{"formula": "gaseous AsH2I", "case": "name: iodoarsine", "xc": "ωB97M-V//ωB97X-D3(BJ)", "I 5p share of the orbital emptied by vertical ionization [%]": 79, "As 4p share of the orbital emptied by vertical ionization [%]": 12, "H 1s share of the orbital emptied by vertical ionization [%]": 4, "As 4s share of the orbital emptied by vertical ionization [%]": 4, "root-mean-square radius of the orbital emptied by vertical ionization [Å]": 1.9}
{"formula": "gaseous InF2I", "case": "name: difluoroiodoindium", "xc": "ωB97M-V//ωB97X-D3(BJ)", "I 5p share of the orbital emptied by vertical ionization [%]": 95, "root-mean-square radius of the orbital emptied by vertical ionization [Å]": 1.5}
{"formula": "gaseous BeI2", "case": "name: beryllium diiodide", "xc": "ωB97M-V//ωB97X-D3(BJ)", "I 5p share of the orbital emptied by vertical ionization [%]": 100, "root-mean-square radius of the orbital emptied by vertical ionization [Å]": 2.5}
{"formula": "gaseous RhI(CO)3", "case": "name: tricarbonyliodorhodium", "xc": "ωB97M-V//ωB97X-D3(BJ)", "I 5p share of the orbital emptied by vertical ionization [%]": 83, "Rh 4d share of the orbital emptied by vertical ionization [%]": 10, "root-mean-square radius of the orbital emptied by vertical ionization [Å]": 1.9}
{"formula": "gaseous SnMeI3", "case": "name: triiodo(methyl)tin", "xc": "ωB97M-V//ωB97X-D3(BJ)", "I 5p share of the orbital emptied by vertical ionization [%]": 99, "root-mean-square radius of the orbital emptied by vertical ionization [Å]": 2.3}
{"formula": "gaseous C2H5I", "case": "name: iodoethane", "xc": "ωB97M-V//ωB97X-D3(BJ)", "I 5p share of the orbital emptied by vertical ionization [%]": 96, "root-mean-square radius of the orbital emptied by vertical ionization [Å]": 1.5}
{"formula": "gaseous GaF2I", "case": "name: difluoroiodogallium", "xc": "ωB97M-V//ωB97X-D3(BJ)", "I 5p share of the orbital emptied by vertical ionization [%]": 95, "root-mean-square radius of the orbital emptied by vertical ionization [Å]": 1.5}
{"formula": "gaseous ZrOI2", "case": "name: diiodooxozirconium", "xc": "ωB97M-V//ωB97X-D3(BJ)", "I 5p share of the orbital emptied by vertical ionization [%]": 93, "O 2p share of the orbital emptied by vertical ionization [%]": 5, "root-mean-square radius of the orbital emptied by vertical ionization [Å]": 2.0}
{"formula": "gaseous CFI", "case": "name: fluoroiodomethylene", "xc": "ωB97M-V//ωB97X-D3(BJ)", "I 5p share of the orbital emptied by vertical ionization [%]": 44, "C 2p share of the orbital emptied by vertical ionization [%]": 29, "C 2s share of the orbital emptied by vertical ionization [%]": 16, "F 2p share of the orbital emptied by vertical ionization [%]": 7, "root-mean-square radius of the orbital emptied by vertical ionization [Å]": 1.8}
{"formula": "gaseous SiI(OMe)3", "case": "name: iodotrimethoxysilane", "xc": "ωB97M-V//ωB97X-D3(BJ)", "I 5p share of the orbital emptied by vertical ionization [%]": 92, "O 2p share of the orbital emptied by vertical ionization [%]": 5, "root-mean-square radius of the orbital emptied by vertical ionization [Å]": 1.6}
{"formula": "gaseous CClI3", "case": "name: chlorotriiodomethane", "xc": "ωB97M-V//ωB97X-D3(BJ)", "I 5p share of the orbital emptied by vertical ionization [%]": 100, "root-mean-square radius of the orbital emptied by vertical ionization [Å]": 2.5}
{"formula": "gaseous TaO2I", "case": "name: iododioxotantalum", "xc": "ωB97M-V//ωB97X-D3(BJ)", "I 5p share of the orbital emptied by vertical ionization [%]": 89, "O 2p share of the orbital emptied by vertical ionization [%]": 10, "root-mean-square radius of the orbital emptied by vertical ionization [Å]": 1.7}
{"formula": "gaseous SiBrI", "case": "name: bromoiodosilylene", "xc": "ωB97M-V//ωB97X-D3(BJ)", "I 5p share of the orbital emptied by vertical ionization [%]": 36, "Si 3s share of the orbital emptied by vertical ionization [%]": 23, "Si 3p share of the orbital emptied by vertical ionization [%]": 21, "Br 4p share of the orbital emptied by vertical ionization [%]": 17, "root-mean-square radius of the orbital emptied by vertical ionization [Å]": 2.2}
{"formula": "gaseous GeMe3I", "case": "name: iodotrimethylgermane", "xc": "ωB97M-V//ωB97X-D3(BJ)", "I 5p share of the orbital emptied by vertical ionization [%]": 91, "C 2p share of the orbital emptied by vertical ionization [%]": 6, "root-mean-square radius of the orbital emptied by vertical ionization [Å]": 1.7}
{"formula": "gaseous SiClI3", "case": "name: chlorotriiodosilane", "xc": "ωB97M-V//ωB97X-D3(BJ)", "I 5p share of the orbital emptied by vertical ionization [%]": 100, "root-mean-square radius of the orbital emptied by vertical ionization [Å]": 2.7}
{"formula": "gaseous SiH2ClI", "case": "name: chloroiodosilane", "xc": "ωB97M-V//ωB97X-D3(BJ)", "I 5p share of the orbital emptied by vertical ionization [%]": 92, "H 1s share of the orbital emptied by vertical ionization [%]": 7, "root-mean-square radius of the orbital emptied by vertical ionization [Å]": 1.6}
{"formula": "gaseous WO2I2", "case": "name: diiododioxotungsten", "xc": "ωB97M-V//ωB97X-D3(BJ)", "I 5p share of the orbital emptied by vertical ionization [%]": 95, "O 2p share of the orbital emptied by vertical ionization [%]": 4, "root-mean-square radius of the orbital emptied by vertical ionization [Å]": 2.6}
{"formula": "gaseous BH2I", "case": "name: iodoborane", "xc": "ωB97M-V//ωB97X-D3(BJ)", "I 5p share of the orbital emptied by vertical ionization [%]": 92, "H 1s share of the orbital emptied by vertical ionization [%]": 8, "root-mean-square radius of the orbital emptied by vertical ionization [Å]": 1.6}
{"formula": "gaseous YCl2I", "case": "name: dichloroiodoyttrium", "xc": "ωB97M-V//ωB97X-D3(BJ)", "I 5p share of the orbital emptied by vertical ionization [%]": 91, "Y 4d share of the orbital emptied by vertical ionization [%]": 4, "root-mean-square radius of the orbital emptied by vertical ionization [Å]": 1.7}
{"formula": "gaseous SiFCl2I", "case": "name: dichlorofluoroiodosilane", "xc": "ωB97M-V//ωB97X-D3(BJ)", "I 5p share of the orbital emptied by vertical ionization [%]": 90, "Cl 3p share of the orbital emptied by vertical ionization [%]": 8, "root-mean-square radius of the orbital emptied by vertical ionization [Å]": 1.7}
{"formula": "gaseous SnBrI2", "case": "name: bromodiiodotin", "xc": "ωB97M-V//ωB97X-D3(BJ)", "I 5p share of the orbital emptied by vertical ionization [%]": 38, "Sn 5p share of the orbital emptied by vertical ionization [%]": 24, "Sn 5s share of the orbital emptied by vertical ionization [%]": 21, "Br 4p share of the orbital emptied by vertical ionization [%]": 13, "root-mean-square radius of the orbital emptied by vertical ionization [Å]": 2.4}
{"formula": "gaseous CCl2I2", "case": "name: dichlorodiiodomethane", "xc": "ωB97M-V//ωB97X-D3(BJ)", "I 5p share of the orbital emptied by vertical ionization [%]": 98, "root-mean-square radius of the orbital emptied by vertical ionization [Å]": 2.3}
{"formula": "gaseous SiBrI2", "case": "name: bromodiiodosilyl radical", "xc": "ωB97M-V//ωB97X-D3(BJ)", "I 5p share of the orbital emptied by vertical ionization [%]": 35, "Si 3p share of the orbital emptied by vertical ionization [%]": 30, "Si 3s share of the orbital emptied by vertical ionization [%]": 19, "Br 4p share of the orbital emptied by vertical ionization [%]": 12, "root-mean-square radius of the orbital emptied by vertical ionization [Å]": 2.2}
{"formula": "gaseous InMe2I", "case": "name: iododimethylindium", "xc": "ωB97M-V//ωB97X-D3(BJ)", "I 5p share of the orbital emptied by vertical ionization [%]": 85, "C 2p share of the orbital emptied by vertical ionization [%]": 12, "root-mean-square radius of the orbital emptied by vertical ionization [Å]": 2.0}